Simulation summary

compound, system, functional, remark, vertical level above valence band of 4H-SiC (charge +2 to +1) [eV], relaxation energy after the vertical transition (charge +2 to +1) [eV], mass-weighted displacement ΔQ between the charge states (+2/+1) [amu^½ Å]
interstitial carbon near the 4H-SiC(11-20)/SiO2 interface, "located 0.7 Å inside the amorphous SiO2 layer from interface 2, coordinated by 1 C + 1 O at charge +2 and by 1 O + 2 Si at charge -2", DFT-HSE06, one site in one model; a metastable level; includes a wider rearrangement of the stack; this method missed its lab check; includes rebonding, 2.96, 1.24, 5.4